{"compound": "NiCr₇", "space_group": "Im-3m", "method": "PBEsol", "remark": "doubtful", "magnetic moment [μB per atom]": 0.26}
{"compound": "MnAgK₂Br₆", "space_group": "C2/m", "system": "ferromagnetic", "method": "r²SCAN", "magnetic moment [μB per atom]": 0.40}
{"compound": "Fe₆ScGe₄", "space_group": "R-3m", "system": "120° magnetic order", "method": "r²SCAN", "magnetic moment [μB per atom]": 0.00}
{"compound": "Cu₈Ni₂RhRu", "space_group": "I4/mmm", "method": "HLE17", "remark": "doubtful", "magnetic moment [μB per atom]": 0.20}